Calculated properties

Q: What does MACE-MPA-0 (machine-learned potential) give for ZrTi₂N₃(010) surface (Immm) (8.8 Å slab)?
A: The γ_surf is 1.27 J/m^2.

Q: What does PET-OMat-S+D3(BJ) (machine-learned potential) give for a neutral Si interstitial in PbSi4C5 (I-4) (30-atom cell, from the pure elements)?
A: The E_f is 7.20 eV.

Task: estimate the PBE+D3(BJ) result for a two-dimensional structure of ordered In₀.₅Ga₀.₅S₀.₅Se₀.₅ (Cm) (1 layer thick) (remark: doubtful).
Answer: ionisation energy 6.03 eV

Q: What does PBEsol give for NiCuSe₂S₂(110) surface (P2/m) (8.7 Å slab)?
A: The N(E) within ~0.2 eV of EF is 0.594 states/eV per atom.